Ba3RuN3 in P63/m, neutral N interstitial, 28-atom cell, from the pure elements
functional: r2SCAN+SOC
remark: doubtful: it includes the strain energy of another functional's geometry
defect formation energy: -0.39 eV

TiSnPt₂Se₈ in P3m1, No. 156, neutral vacant Se site (Va(Se)) (site 1 of 8), 36-atom cell, from the pure elements
functional: HSE06+D3(BJ)
remark: doubtful: it includes the strain energy of another functional's geometry
defect formation energy: 2.83 eV

Tl₂ZrSe₃ in P2₁/m, No. 11, (010) slab, 6.0 Å film
functional: DFT-PBEsol
ionization potential: 5.37 eV

Hf₂TiRu₆Fe₃C₃ in C2/m, No. 12
functional: PET-OMat-S (machine-learned potential)
shear modulus (Hill average): 153.7 GPa
Young's modulus (Hill average): 379.6 GPa
highest zone-centre vibration of the computed cell: 722.7 cm⁻¹
energy of mixing from HfRu2FeC and TiRu2FeC in the P4/mmm structure: 2.076 meV/atom
Poisson's ratio (Hill average): 0.234
longitudinal speed of sound in a polycrystal: 6.440 km/s

ordered Ta₀.₂₅Nb₀.₇₅Mo in Pmmm, No. 47, neutral vacant Nb site (Va(Nb)) (site 1 of 2), 32-atom cell
functional: DFT-HSE06
density of states within about 0.4 eV of the Fermi level: 0.640 states/eV per atom

SrNiGa₃ in I4mm, No. 107, (100) slab, 8.5 Å film
functional: DFT-HSE06
remark: doubtful: it includes the strain energy of another functional's geometry
surface energy: 0.96 J/m²

RaHfS₃ in Amm2, No. 38, neutral O at an interstitial site (Oᵢ), 30-atom cell
functional: DFT-PBEsol
largest shift of a host atom: 0.540 Å

W₂RuNi₂Si₄ in P3m1, No. 156
functional: SevenNet-0 (machine-learned potential)
remark: doubtful: it relaxed to a cell whose proportions differ from the given one's by over 8%
energy of formation: -0.16 eV per atom

Cs₂SbSnH in P-1, No. 2, neutral Cu at an interstitial site (Cuᵢ), 30-atom cell
functional: DFT-PBEsol
net spin moment of the cell: 1 μB
largest spin moment on one atom: 0.151 μB

LaRh₂CoB in P4/mmm, No. 123
functional: DFT-r2SCAN
density of states within about 0.4 eV of the Fermi level: 0.380 states/eV per atom
spin polarisation near the Fermi level: -69.24 %
largest spin moment on one atom: 1.144 μB

Sc₃Se₂S in Immm, No. 71, (001) slab, 5.7 Å film
functional: MS-B86bl
work function: 2.83 eV

Y₈PtSe₃S₄ in R-3m, No. 166, neutral vacant Y site (Va(Y)) (next to 3 S and 3 Se), 64-atom cell
functional: DFT-PBEsol
density of states within about 0.4 eV of the Fermi level: 0.426 states/eV per atom

Ag₄Si in P-42₁c, No. 114, (001) slab, 8.6 Å film
functional: DFT-r2SCAN
work function: 4.21 eV

wolframite-type ScTaO₄, Mo substituting for Ta (Mo(Ta)), 1 in 4
functional: r2SCAN+SOC
net spin moment of the cell: 0.997 μB
largest spin moment on one atom: 0.807 μB
largest orbital moment on one atom, in size: 0.050 μB

Ga₆As₅Sb in Cm, No. 8
functional: DFT-HSE06
mean distance from As to its 4 nearest neighbours: 2.483 Å

Ga₆N₃P₂As in Pm, No. 6, Zn substituting for Ga (Zn(Ga)) (site 4 of 6), 1 in 12
functional: DFT-PBEsol
density of states within about 0.4 eV of the Fermi level: 0.076 states/eV per atom

Ta₅NbN₃ in R3, No. 146, Sb substituting for Ta (Sb(Ta)) (site 3 of 3), 1 in 20
functional: PET-MAD-S 1.6 (machine-learned potential)
substitution energy: 2.83 eV

BiSO3F in P21/m
functional: SevenNet-0 (machine-learned potential)
volume: 17.7 Å³ per atom

GaAl3B4CN7 in P1, middle pair
functional: DFT-HSE06
remark: doubtful: the cells may differ in a second way, such as a distortion that only some of them made, so their differences needn't come from the stated change
calculated widest gap near the Fermi level: 3.000 eV
calculated gap between filled and empty levels: 3.000 eV

MgPbS₂ in R-3m, No. 166, (11-20) slab, 3.9 Å film
functional: DFT-HSE06
calculated band gap: 3.51 eV

Mo2SeTe3, sheet
functional: DFT-PBEsol
lattice constant a: 3.325 Å
lattice constant b: 6.278 Å
height between the outermost atoms: 3.901 Å

Ti3WMo2B4 in Amm2, neutral Mo-on-Ti antisite (12-fold site), 30-atom cell, from the pure elements
functional: PET-OMat-S (machine-learned potential)
defect formation energy: 0.70 eV

YCuO₃ in Pnma, No. 62, neutral vacant O site (Va(O)) (next to 1 Cu), 40-atom cell, from the pure elements
functional: r2SCAN+D3(BJ)
defect formation energy: 1.93 eV

Ge₂TeSe₄S₂ in Cm, No. 8
functional: DFT (LDA)
remark: doubtful: it includes the strain energy of another functional's geometry
energy of formation: -0.14 eV per atom

WPd₉Zn₂ in P4/mmm, No. 123, Au substituting for Pd (Au(Pd)) (site 3 of 4), 5.56% Au
functional: DFT-PBEsol
density of states within about 0.4 eV of the Fermi level: 0.634 states/eV per atom

MgPtSn in P-62m, (10-10) surface, 10.7 Å film
functional: DFT-r2SCAN
surface energy: 1.18 J/m²

SrSbO₃ in C2/m, No. 12
functional: SevenNet-l3i5 (machine-learned potential)
volume: 14.8 Å³ per atom

Ti4CoCu3 in P4mm, Mg substituting for Ti (site 1 of 3), 1 in 16
functional: r2SCAN+rVV10
density of states within about 0.4 eV of the Fermi level: 0.719 states/eV per atom
spin polarisation near the Fermi level: -17.62 %
net spin moment of the cell: 7.001 μB
largest spin moment on one atom: 1.658 μB

Nb₂PtGa₃ in P6₃/mmc, No. 194, neutral vacant Pt site (Va(Pt)), 36-atom cell
functional: DFT-r2SCAN
density of states within about 0.4 eV of the Fermi level: 0.384 states/eV per atom

TaNbWCo₉ in Amm2, No. 38, neutral Ta on the Co site (Ta(Co)) (next to 8 Co, 2 Nb, 1 Ta and 1 W), 24-atom cell, from the pure elements
functional: DFT-PBEsol
defect formation energy: 1.47 eV

B4TeSe3S4 in P1
functional: DFT-r2SCAN
remark: doubtful: it includes the strain energy of another functional's geometry
energy of mixing from BSeS and BTeS in the P-1 structure: 1.803 meV/atom

Nb₂Se in C2/m, No. 12
functional: DFT-r2SCAN
shortest distance between two atoms: 2.626 Å